Simulation summary

We ran ωB97M-V/SMD//B3LYP-D4 on aqueous-phase scission of the silicon–oxygen bond in Si(OH)₃-OSi(OSiH₃)₃ (a molecular model for SiO₂) by the F⁻ ion (3 additional explicit water molecules, 1 M etchant, associative mechanism) (remark: this method missed its lab check; the change with temperature is unreliable) and found that its overall free-energy barrier ΔG‡ (80 °C, largest climb from the reactants or any earlier minimum) is 57.0 kJ mol⁻¹ and its log10 of the reaction rate per bond in 1/s from the Eyring equation at 80 °C with 1 M etchant is 4.4.